A C atom (bonded to H and 2 O) of intact adsorbed HCOOH on F/a-Al2O3 at 7.2 F atoms nm⁻² (coverage 0.90 per nm²) was studied in HSE06 ΔSCF on r2SCAN+rVV10 geometries (remark: not checked against measurements; one small patch, and a learned potential made the glass; the surface is metastable, as it has a lower form; less sure, as electrons probably drifted into a level that the hole pulls down), where its core-level C 1s binding-energy shift (relative to C bonded to H and 2 O in gaseous HCOOH) equals 1.14 eV. Within PBEsol ΔSCF on r2SCAN+rVV10 geometries, a C atom (bonded to H and 2 C; one of 3 alike) of intact adsorbed aniline on Si(100)-p(2×2) (clean, buckled dimers) (coverage 0.85 per nm²) (remark: not checked against measurements; less sure, as electrons probably drifted into a level that the hole pulls down) is found to have a core-level C 1s binding-energy shift (relative to C bonded to H and 2 C in gaseous aniline, 1.39 and 1.39 Å from its heavy neighbours) of -0.55 eV. Within r2SCAN ΔSCF on r2SCAN+rVV10 geometries, a C atom (in a molecule with no bond to the surface; bonded to 2 H and 2 C) of intact adsorbed (3-aminopropyl)triethoxysilane on amorphous SiO2 surface at a coverage of 4.1 OH per nm² (coverage 0.69 per nm²) (remark: not checked against measurements; one small patch, and a learned potential made the glass; the surface is metastable, as it has a lower form) is found to have a core-level C 1s binding-energy shift (relative to C bonded to 2 H and 2 C in gaseous APTES) of 0.46 eV, an initial-state part of the C 1s shift (relative to C bonded to 2 H and 2 C in gaseous APTES) of 1.02 eV and a final-state (screening) part of the C 1s shift (relative to C bonded to 2 H and 2 C in gaseous APTES) of -0.56 eV. Within RPBE ΔSCF on r2SCAN+rVV10 geometries, a C atom (bonded to 3 H and C; one of 3 alike) of intact adsorbed (2,4-dimethylpentadienyl)(ethylcyclopentadienyl)ruthenium on bare Mo(110) (coverage 0.89 per nm²) (remark: not checked against measurements; partly dissociated, with a bond stretched by over 18%; the hole is probably overscreened in this small cell; a charge-transfer final state, so the main line may lie higher) is found to have a core-level C 1s binding-energy shift (relative to C bonded to 3 H and C in gaseous Ru(EtCp)(dmpd), 1.52 Å from its heavy neighbour, after adding the adsorbate-free surface's work function) of 0.10 eV. Within HSE06 ΔSCF on r2SCAN+rVV10 geometries, a C atom (bonded to 3 H and In, and to Hf of the surface) of intact adsorbed InMe3 on bare monoclinic HfO2(-111) (coverage 0.76 per nm²) (remark: not checked against measurements) is found to have a core-level C 1s binding-energy shift (relative to C bonded to 3 H and In in gaseous InMe3) of -0.76 eV. Within HSE06 ΔSCF on r2SCAN+rVV10 geometries, a C atom (bonded to 3 H and N; one of 8 alike) of intact adsorbed Ti(NMe2)4 on bare amorphous InGaZnO4 substrate (coverage 0.86 per nm²) (remark: not checked against measurements; one small patch, and a learned potential made the glass; at best metastable, as a reacted form is lower) is found to have a core-level C 1s binding-energy shift (relative to C bonded to 3 H and N in gaseous Ti(NMe2)4) of 0.34 eV. Within r2SCAN ΔSCF on r2SCAN+rVV10 geometries, a C atom (bonded to 3 H and C) of intact adsorbed MeCHO on Ru(0001) with a quarter monolayer of atomic oxygen adsorbed at hcp hollows in a (2×2) arrangement (coverage 0.99 per nm²) (remark: not checked against measurements; the hole is probably overscreened in this small cell) is found to have a core-level C 1s binding-energy shift (relative to C bonded to 3 H and C in gaseous MeCHO, after adding the adsorbate-free surface's work function) of -0.64 eV and a final-state (screening) part of the C 1s shift (relative to C bonded to 3 H and C in gaseous MeCHO, after adding the adsorbate-free surface's work function) of -2.09 eV. A C atom (bonded to 4 Si at 1.87 to 1.88 Å; 0.8 Å into the 4H-SiC from the interface) in a stack of SiO2 on 4H-SiC(11-20) was studied in r2SCAN ΔSCF on HSE06 geometries (remark: atoms' shifts narrowly missed their lab check; one small model of the interface), where its core-level C 1s binding-energy shift (relative to the mean line inside the 4H-SiC) equals 0.11 eV.